Calculations on interstitial O in wurtzite InN (P63mc) with HSE06 yield an O–N nearest-neighbour bond length for charge +2 of 1.24 Å and an O–N nearest-neighbour bond length for charge +1 of 1.35 Å.

With ωB97M-V//PBE0-D3(BJ), we obtain for the gas-phase reaction Ta(OtBu)5 + NH3 → Ta(NH2)(OtBu)4 + tBuOH (remark: not checked against measurements; the saddle lies below the separated products; the barrier from the reactants' complex may be much higher) a one-step activation enthalpy at 298 K relative to the separated reactants of 13.9 kJ/mol, a Δ‡G (one step, 298 K, 1 bar, from separated reactants) of 65 kJ/mol, a Δ‡G (one step, 500 K, 1 bar, from separated reactants) of 99 kJ/mol and a Δ‡G (one step, 700 K, 1 bar, from separated reactants) of 133 kJ/mol.

With r2SCAN, we obtain for iron interstitial at the 30° Shockley partial in Si (Fd-3m, cubic) (Burgers vector 1/6⟨112⟩, line along ⟨110⟩, glide plane (111), core structure: glide set, with its core atoms paired along the line, one defect per 15.4 Å of line) a d_min(Fe–X) in bulk, X = any neighboring atom, charge state +1 of 2.41 Å, a Löwdin atomic charge on Fe in the bulk (q = +1) of 0.77 e and a Hirshfeld magnetic moment of Fe in the bulk in charge state +1 of 2.46 μ_B.

Calculations on diffusion of Al-site Ga via Al vacancies in θ-Al2O3 (C2/m, monoclinic) (path: the lowest for long-range travel along one line, charge -3) with r2SCAN (remark: a rival form or path lies close; not checked against measurements) yield a migration barrier at a hydrostatic volumetric strain of -1.5% of 2.524 eV, a migration barrier at a hydrostatic volumetric strain of +1.5% of 2.559 eV, a diffusion barrier at -2% equibiaxial strain in the (001) plane of 2.598 eV, a diffusion barrier at +2% equibiaxial strain in the (001) plane of 2.416 eV, an E_m under [100] uniaxial stress at -1% strain of 2.498 eV and an E_m under [100] uniaxial stress at +1% strain of 2.580 eV.